At the rev-vdW-DF2 level, CaS2C2O6F6 in R-3 (+1.2% biaxial strain in the (0001) plane) (remark: doubtful: the pseudopotential, basis or grid may have caused an error) shows a volume per atom of 15.0 Å3/atom.